Simulation summary

## cubic TaSrO$_3$
SevenNet-0 (machine-learned potential) results
average volume per atom: 13.5 Å^3/atom